Computed values

[r2SCAN] R3m InGaZnO₄ with 11.1% of the Ga atoms replaced by Se (1.4×10²¹ cm⁻³), gallium and zinc occupying different crystal layers, neutral dopant superlattice, r2SCAN cell parameters of the undoped host, site symmetry m (C_s), SOC excluded (remark: not checked against measurements; another form is close in energy, and other methods may prefer it; one dopant per cell can't show mixed charge states): number of free carriers per dopant in the host's bands = 0.00
[r2SCAN on r2SCAN+rVV10 geometries] 2H-WS2 (P63/mmc) with Mo on 4.17% of the W sites (7.7×10²⁰ cm⁻³), bulk layered crystal, periodic array of neutral dopants, at the undoped r2SCAN+rVV10 lattice, no spin-orbit coupling (remark: not checked against measurements): number of free carriers per dopant in the host's bands = 0.00
[LAK on r2SCAN+rVV10 geometries] 2H-phase WS₂ (P63/mmc) with 6.25% substitution of Te for S (dopant density 2.3×10²¹ cm⁻³), bulk layered structure, periodically repeated neutral impurities, r2SCAN+rVV10 lattice of the pure host, spin-orbit coupling not included (remark: not checked against measurements): number of free carriers per dopant in the host's bands = 0.00
[LAK on r2SCAN geometries] Bi-substituted GaN (P63mc, N-site dopant fraction 2.78%, dopant concentration 1.2×10²¹ cm⁻³), periodic dopants in charge state q = 0, undoped lattice parameters from r2SCAN, w/o SOC (remark: not checked against measurements): number of free carriers per dopant in the host's bands = 0.00